Simulation summary

Formula & System & Functional & Remark & Result \\
\hline
adsorbate-free Co (0001) facet & surface Co atom (bonded to 9 Co, and to O of the adsorbate; 0.2 Å above the adsorbate-free surface's top heavy atom) beside intact adsorbed iPrOH, surface concentration Γ = 1.19 nm⁻² & r2SCAN ΔSCF on r2SCAN+rVV10 geometries & about the mean of a spin-split line & Co 2p3/2 relative binding energy (substrate line set to zero) -0.10 eV; initial-state contribution to the Co 2p3/2 core-level shift relative to the substrate peak -0.17 eV; final-state term of ΔE_B(Co 2p3/2) relative to the substrate peak 0.07 eV \\
bare CoSi2(111), ending in a Si-Co-Si trilayer & surface Co atom (bonded to 7 Si, and to Sn of the adsorbate; 0.4 Å below the adsorbate-free surface's top heavy atom) beside reacted Sn(NMe2)4 (split into C6H18N3Sn (on Co and Si) and C2H6N (on Si)), coverage 0.91 per nm² & RPBE ΔSCF on r2SCAN+rVV10 geometries & its lab check passed, but had no case like this; other products may be lower & Co 2p3/2 relative binding energy (substrate line set to zero) -0.22 eV \\